First-principles data

DFT (r2SCAN) gives an O atom (bonded to 2 In, 1 Ga and 1 Zn; 3.44 Å from the defect) at an O vacancy holding one H (charge -1; as H on metal; the missing O was bonded to 3 In and 1 Ga; nearest metals Ga at 1.5 Å, Zn at 1.9 Å, Ga at 2.2 Å, Zn at 3.2 Å and Ga at 3.3 Å) in amorphous InGaZnO4 (remark: such values missed their lab check; a learned potential made the glass; metals trap two of the electrons, and in HSE06 such forms are almost never as stable as charge +1) a quadrupole coupling C_Q of ¹⁷O of 2.02 MHz and a field-gradient asymmetry η of 0.62. r²SCAN with HSE06 band edges gives W_Ga in beta-Ga2O3 (Wyckoff letter i, multiplicity 4, bonded to 6 O, mean bond length 2.00 Å) (remark: spin-orbit coupling matters here, and is left out; less sure for a partly filled d or f shell; an unsure finite-size correction; the host's gap may be too narrow) a transition level above valence band (+3/+2) of 1.87 eV and a transition level below conduction band (+3/+2) of 2.33 eV. hybrid DFT (HSE06) predicts that V on C's site in C [Fd-3m] (charge +1, V relaxed off the site) (remark: from a small supercell, whose images affect the defect strongly) has an on-site force constant of V (softest direction) of 26.0 eV/Å², an on-site force constant of V (intermediate direction) of 61.2 eV/Å² and an on-site force constant of V (stiffest direction) of 61.2 eV/Å². r²SCAN+rVV10 gives single Mg atom on freestanding 1T-HfS2 monolayer with two S vacancies at nearest sites on opposite faces (remark: this method missed its lab check) a binding energy (at its deepest site, against the free atom, positive if bound) of 1.69 eV, an energy relative to the free atom (at the transition state for passing through) of 0.39 eV, an energy relative to bulk Mg (at its deepest site) of 0.12 eV, an energy relative to bulk Mg (at the transition state for passing through) of 2.20 eV, an energy relative to an adatom on the pristine sheet (at its deepest site) of -0.21 eV and an energy relative to an adatom on the pristine sheet (at the transition state for passing through) of 1.87 eV. DFT (r2SCAN) gives Ag on Ti's site next to a vacancy of Ti in rock-salt TiN [Fm-3m] (in the lowest form on its migration path) (remark: a rival form or path lies close; not checked against measurements) a relaxation volume of 3.7 Å³. rev-vdW-DF2//r²SCAN+rVV10 gives WOCl4 adsorbed on Si(100)-(2×1), with one Cl on each dimer atom (coverage 0.85 per nm², intact) (remark: not checked against measurements) an adsorption energy (negative if bound) of -0.40 eV. RPBE//rev-vdW-DF2 gives the surface reaction NH2NH_ads → NHNH_ads + H_ads on single-crystal Mo(110) (remark: not checked against measurements) a reaction energy (each species adsorbed separately) of -0.65 eV. PBE0-D3(BJ)//ωB97X-D3(BJ) predicts that gaseous Htfac (name: trifluoroacetylacetone (enol)) (remark: not checked against measurements) has an adiabatic ionization energy (the cation is rearranged) of 9.27 eV, a vertical electron affinity of 0.33 eV and an anion vertical detachment energy of 1.28 eV.